Simulation summary

formula, symmetry, functional, states at the Fermi level [per eV per atom]
tetragonal CuLa2Ca, "P4/mmm, no. 123", r2SCAN, 0.89
FeAuSb6, C2/m, r2SCAN+rVV10, 0.36